DFT results

rhombohedral Ag<sub>3</sub>Cu<sub>2</sub>CoSn<sub>2</sub> (space group R3m) by MACE-MPA-0 (machine-learned potential) => elastic stiffness constant C<sub>11</sub> 127.8 GPa, elastic stiffness constant C<sub>12</sub> 86.62 GPa, elastic stiffness constant C<sub>13</sub> 68.16 GPa, elastic stiffness constant C<sub>33</sub> 127.9 GPa, elastic stiffness constant C<sub>44</sub> -4.16 GPa
demicheleite-(Cl) (bismuth thiochloride) (space group Pnma) by LDA => m<sub>e</sub>* 0.81 m0